DFT results

According to MS-B86bl, GaAlNP [P3m1, trigonal] (under 4.5 GPa pressure) has a volume per atom of 15 A^3/atom. According to GGA-PBEsol, CdZn3Te4 [Pmm2] has a lowest optical-branch frequency at the BZ center (negative for an imaginary mode) of 38.15 cm-1, a mean κ_lat (T = 300 K) of 7.517 W/m-K and an isotropic average of the lattice thermal conductivity tensor at 300 K in the absence of isotopic disorder of 7.695 W/m-K.